Simulation summary

According to DFT (PBEsol), Hf$_3$Si$_5$C$_8$ (space group P3m1, No. 156) has a volume of 12 Å³ per atom.